Computed values

AgMg₂Sc₃ (P4/mmm)
functional: PBEsol
electrical resistivity at 300 K: 38.4 uOhm cm

Hg₇S₄Se₃ (R3m)
functional: PBEsol
c44: 12.62 GPa
Voigt-Reuss-Hill Poisson ratio ν_VRH: 0.377
polycrystalline longitudinal elastic wave velocity v_l: 3.107 km s⁻¹
aggregate shear-wave velocity V_S: 1.379 km s⁻¹
Θ_D (elastic): 154.8 K

AuCu₃F₈ (C2/m)
functional: HSE06+D3(BJ)
remark: not the ground state; doubtful
electron effective mass m*: 3.07 m₀

NbW₃ (P4/mmm)
functional: PBEsol
near-Fermi-level density of states (DOS, window half-width ≈ 0.2 eV): 0.379 states/eV per atom
mean Fermi velocity ⟨v_F⟩: 8.031 10⁵ m/s
arithmetic mean of the Voigt and Reuss shear moduli: 129.9 GPa
Hill Young's modulus E_H: 338.9 GPa
c11: 457.1 GPa
c12: 223.3 GPa